First-principles data

We ran r²SCAN with HSE06 band edges on La_Ba in Ba2LaBiO6 (C2/m, No. 12) (in the growth that favours it most) and found that its defect formation enthalpy with the Fermi energy at midgap is 0.31 eV.
We ran r²SCAN with HSE06 band edges on Cl_O in scandium tantalate (Pnc2, No. 30) (site 4c at 0.19 0.21 0.29, in the growth that favours it most) (remark: further charges may be stable) and found that its defect formation enthalpy with the Fermi energy at midgap is 0.47 eV.
We ran r²SCAN+rVV10 with HSE06 band edges on Mn_Ta in Tl3Cu3Ta2S8 (C2, No. 5) (in the growth that favours it most) and found that its defect formation enthalpy with the Fermi energy at midgap is 0.71 eV.
We ran r²SCAN with HSE06 band edges on Al on Ti's site in TiSnO4 (I41md) (in the growth that favours it most) and found that its defect formation enthalpy with the Fermi energy at midgap is 0.54 eV.
When O_N in Sr2GaGeN (P21/m, No. 11) (in the growth that favours it most) is calculated with r²SCAN with HSE06 band edges (remark: further charges may be stable), the defect formation enthalpy with the Fermi energy at midgap is 0.75 eV.
We ran r²SCAN with HSE06 band edges on V_Nb in CNAS (Ca3Al3NbSi2O14) (in the growth that favours it most) and found that its defect formation enthalpy with the Fermi energy at midgap is 5.64 eV.
We ran r²SCAN with HSE06 band edges on O on F's site in AcSF (P4/nmm) (in the growth that favours it most) and found that its defect formation enthalpy with the Fermi energy at midgap is 0.15 eV.
We ran r²SCAN with HSE06 band edges on V on W's site in Ba2CaWO6 (I4/m) (in the growth that favours it most) (remark: further charges may be stable) and found that its defect formation enthalpy with the Fermi energy at midgap is 0.98 eV.
We ran r²SCAN with HSE06 band edges on Cl_O in CaZnO2 (Pna21, No. 33) (site 4a at 0.1 0.14 0.45, in the growth that favours it most) and found that its defect formation enthalpy with the Fermi energy at midgap is -0.03 eV.
We ran r²SCAN with HSE06 band edges on Mo_V in LiVO2(TeO3) (P212121, No. 19) (in the growth that favours it most) (remark: further charges may be stable) and found that its defect formation enthalpy with the Fermi energy at midgap is -0.08 eV.
When Cu on Mg's site in MgSeO4 (Cmcm) (in equilibrium with the phases into which the crystal would decompose) is calculated with r²SCAN with HSE06 band edges, the defect formation enthalpy with the Fermi energy at midgap is 0.39 eV.
When Nb_Te in sodium ditellurite (C2/c, No. 15) (site 8f at 0.06 0.5 0.18, in the growth that favours it most) is calculated with r²SCAN with HSE06 band edges, the defect formation enthalpy with the Fermi energy at midgap is 2.15 eV.
When Al_Zn in ZnBeSi2N4 (I-4, No. 82) (in the growth that favours it most) is calculated with r²SCAN with HSE06 band edges, the defect formation enthalpy with the Fermi energy at midgap is -0.47 eV.
We ran r²SCAN with HSE06 band edges on Li_Mg in double perovskite strontium magnesium molybdate (I4/m, No. 87) (in the growth that favours it most) and found that its defect formation enthalpy with the Fermi energy at midgap is 0.19 eV.
We ran r²SCAN with HSE06 band edges on V_O in MgHf2O5 (Cmcm, No. 63) (site 8f at 0 0.05 0.11, in the growth that favours it most) (remark: further charges may be stable) and found that its defect formation enthalpy with the Fermi energy at midgap is -0.03 eV.
We ran r²SCAN with HSE06 band edges on W on Sb's site in Ba4Sb6O19 (I23) (in the growth that favours it most) (remark: further charges may be stable) and found that its defect formation enthalpy with the Fermi energy at midgap is 0.98 eV.